Calculated properties

Crystal	Space group	Case	Theory	Result
Mg₂Al₂S₂Se₃	-	neutral vacant Se site (VSe) (6-fold site) in a sheet, calculated in a cell of 36 atoms	LDA	electron affinity 3.3 eV
BaAu3Si	C2/m	neutral Ba-on-Au antisite (8-fold site), 30-atom cell	r2SCAN	largest shift of a host atom 0.531 Å
wolframite-type magnesium tungstate	No. 13	Br-for-O substitution (BrO) (next to 1 W), 1 of 16 replaced	r2SCAN	net spin moment of the cell 1 μB
alpha-sodium dichromate	No. 2	Cl-for-O substitution (ClO) (site 1 of 7), 1 of 28 replaced	LDA	net spin moment of the cell 1 μB; largest spin moment on one atom 0.904 μB